Calculated properties

A neutral Ca-site vacancy in CaMg2Cu4 (I4/mmm, #139) (vs. pure elements, 28 atoms/cell) was studied in DFT-r2SCAN, where its defect formation energy equals 2.80 eV. Neutral antisite P on the In sublattice (site 1 of 4) in InGaP2 (R3m, #160) (vs. pure elements, 48 atoms/cell) was studied in MACE-MPA-0 (machine-learned potential), where its defect formation energy equals 1.55 eV. A neutral O interstitial in La3Au2Ag3 (P-62m, #189) (vs. pure elements, 24 atoms/cell) was studied in AM05 (remark: doubtful: it includes the strain energy of another functional's geometry), where its defect formation energy equals -4.51 eV. Neutral antisite Hf on the Sn sublattice (site 1 of 2) in a sheet of HfNbSn2S8 (vs. pure elements, 36 atoms/cell) was studied in PET-OMat-S (machine-learned potential), where its defect formation energy equals -3.41 eV. Within optB88-vdW, a neutral Ta-site vacancy in TaCoSi (Pnma, #62) (vs. pure elements, 24 atoms/cell) (remark: doubtful: it includes the strain energy of another functional's geometry) is found to have a defect formation energy of 3.08 eV. A neutral Rh-on-Y antisite in YRhZn (P31m) (27-atom cell, from the pure elements) was studied in DFT-HSE06 (remark: doubtful: it includes the strain energy of another functional's geometry), where its defect formation energy equals 2.35 eV. Within PET-OMAD-S (machine-learned potential), neutral antisite Rh on the Al sublattice (site 2 of 3) in MgRh4Al3 (P4/mmm, #123) (vs. pure elements, 32 atoms/cell) is found to have a defect formation energy of 3.32 eV. Within DFT-HSE06, a neutral Sb vacancy (10-fold site) in RbK3Au2Sb2 (Pm) (32-atom cell, from the pure elements) (remark: doubtful: it includes the strain energy of another functional's geometry) is found to have a defect formation energy of 2.98 eV. Within r²SCAN+D3(BJ), a neutral N-site vacancy (next to 1 Ga, 4 Sc and 1 Y) in Y2Sc5GaN8 (C222, #21) (vs. pure elements, 32 atoms/cell) is found to have a defect formation energy of 3.26 eV. Within DFT-r2SCAN, a neutral Cu vacancy in ScCu2Zn10 (P-1) (26-atom cell, from the pure elements) is found to have a defect formation energy of 1.00 eV. A neutral Pt-site vacancy (4-fold site) in SrPt2GaGe (P4/nmm, #129) (vs. pure elements, 30 atoms/cell) was studied in DFT-HSE06 (remark: doubtful: it includes the strain energy of another functional's geometry), where its defect formation energy equals 1.40 eV. Within DFT (LDA), a neutral Se-site vacancy in MoSeTe (P6_3mc, #186) (vs. pure elements, 24 atoms/cell) (remark: doubtful: it includes the strain energy of another functional's geometry) is found to have a defect formation energy of 3.55 eV. Neutral antisite Al on the In sublattice (site 1 of 2) in Sc4In2AlN7 (Imm2, #44) (vs. pure elements, 28 atoms/cell) was studied in r²SCAN+D3(BJ)-ATM+SOC, where its defect formation energy equals -2.70 eV. A neutral Al-site vacancy in Nb2Mo4IrAl (Pm, #6) (vs. pure elements, 32 atoms/cell) was studied in PET-OMAD-S (machine-learned potential), where its defect formation energy equals 3.88 eV. Within SevenNet-l3i5 (machine-learned potential), a neutral Hf-site vacancy (17-fold site) in Hf5Ge3N (P6_3/mcm, #193) (vs. pure elements, 36 atoms/cell) is found to have a defect formation energy of 2.78 eV. A neutral S-site vacancy (site 1 of 2) in Zn4S3Te (P-4m2, #115) (vs. pure elements, 32 atoms/cell) was studied in DFT-HSE06 (remark: doubtful: it includes the strain energy of another functional's geometry), where its defect formation energy equals 3.73 eV. A neutral Ge vacancy in PdNi3GeSi3 (Pm) (32-atom cell, from the pure elements) was studied in DFT-r2SCAN, where its defect formation energy equals 1.16 eV. Within r²SCAN+rVV10, neutral antisite Ni on the Se sublattice in NbNi2Te2Se (P-1, #2) (vs. pure elements, 36 atoms/cell) is found to have a defect formation energy of 3.34 eV. Within r²SCAN+SOC, neutral antisite Ir on the Rh sublattice in BaIrRhP2 (I-4m2, #119) (vs. pure elements, 25 atoms/cell) is found to have a defect formation energy of 0.39 eV. Within DFT (LDA), a neutral Se-site vacancy (site 3 of 4) in HfPt2S2Se4 (P3m1, #156) (vs. pure elements, 36 atoms/cell) (remark: doubtful: it includes the strain energy of another functional's geometry) is found to have a defect formation energy of 2.02 eV. Within DFT-r2SCAN, a neutral La interstitial in La4Zn3Bi8 (Fmm2) (30-atom cell, from the pure elements) (remark: doubtful) is found to have a defect formation energy of 1.35 eV. Within DFT-PBEsol, a neutral N-site vacancy (next to 3 In, 1 Sc and 2 Y) in Y2Sc3In3N8 (Cmm2, #35) (vs. pure elements, 32 atoms/cell) is found to have a defect formation energy of 2.01 eV. Within DFT-r2SCAN, a neutral Mn vacancy in NbWCrMn (F-43m) (32-atom cell, from the pure elements) is found to have a defect formation energy of 2.15 eV. Within rVV10, a neutral Ta vacancy in TaWS4 (R3m) (24-atom cell, from the pure elements) is found to have a defect formation energy of 4.92 eV. Within r²SCAN+rVV10, a neutral Ga-site vacancy (next to 2 Ag, 8 Ga and 2 Sn) in AgGa6Sn (P4/mmm, #123) (vs. pure elements, 32 atoms/cell) (remark: doubtful) is found to have a defect formation energy of -0.12 eV. A neutral Pd-site vacancy (3-fold site) in Pd5S2 (P-1, #2) (S-rich environment, 28 atoms per supercell) was studied in DFT-HSE06 (remark: doubtful: it includes the strain energy of another functional's geometry), where its defect formation energy equals 0.28 eV. Within r²SCAN+D3(BJ)-ATM, a neutral Se interstitial in ZrSe2Br2 (C2/m, #12) (vs. pure elements, 30 atoms/cell) is found to have a defect formation energy of 1.05 eV. Within DFT-r2SCAN, a neutral Se-on-Te antisite (next to 3 Hg and 1 Zn) in Hg3Zn3Se2Te4 (Cm) (36-atom cell, from the pure elements) is found to have a defect formation energy of -0.25 eV. Within r²SCAN+rVV10, a neutral Hg-on-Se antisite in CdHg3SeTe3 (Amm2) (32-atom cell, from the pure elements) is found to have a defect formation energy of 1.70 eV. Within DFT-PBEsol, a neutral O interstitial in RuCo2Ni (P4/mmm) (32-atom cell, from the pure elements) is found to have a defect formation energy of 0.48 eV. Within DFT (LDA), a neutral Ca-site vacancy in Ca2MgCu2 (P-3m1, #164) (vs. pure elements, 30 atoms/cell) (remark: doubtful: it includes the strain energy of another functional's geometry) is found to have a defect formation energy of 1.87 eV. Within DFT-r2SCAN, neutral antisite Pd on the Co sublattice in CoPd6Zn (P4/mmm, #123) (vs. pure elements, 32 atoms/cell) is found to have a defect formation energy of -0.17 eV.